Within DFT-HSE06, Mg$_{2}$Cd$_{3}$TeS$_{4}$ (P2$_{1}$, No. 4) is found to have a calculated band gap of 2.74 eV.

Cu$_{2}$ZnCl$_{4}$ (I-42m, No. 121) was studied in DFT-r2SCAN, where its calculated band gap equals 1.72 eV.

Hg$_{3}$ZnTe$_{4}$ (I-42m, No. 121) was studied in r2SCANh, where its calculated band gap equals 0.46 eV.

Within DFT-HSE06, K$_{2}$MnGe$_{3}$O$_{8}$ (R3m, No. 160) is found to have a calculated band gap of 1.86 eV.

Experimentally, ZnTiO3 (R-3) has a band gap of 3.1 eV. Within DFT-HSE06, ilmenite-type ZnTiO3 (R-3) is found to have a calculated band gap of 4.86 eV.

Within DFT-r2SCAN, C5A3 (Ca$_{5}$Al$_{6}$O$_{14}$) is found to have a calculated band gap of 4.99 eV.

Within DFT-HSE06, gypsum (CaSO$_{4}$·2H$_{2}$O) is found to have a calculated band gap of 7.89 eV.

Within DFT-r2SCAN, Rb3AlO3 (C2/m) is found to have a calculated band gap of 3.42 eV.